First-principles data

O-covered Mo(110) (0.50 ML, threefold sites, 2×1), surface Mo atom (bonded to O and 10 Mo, and to C and Ru of the adsorbate; 1.2 Å below the adsorbate-free surface's top heavy atom; one of 2 alike) beside reacted tricarbonyl(1,3-cyclohexadiene)ruthenium (split into C8H8O2Ru (on Mo and O) and CO (on Mo)), coverage 0.89 per nm²; RPBE ΔSCF on r2SCAN+rVV10 geometries (remark: its lab check passed, but had no case like this; other products may be lower); Mo 3d5/2 BE (vs. EF, one-point calibration to experiment) 227.81 eV; Mo 3d5/2 CLS relative to the substrate component -0.09 eV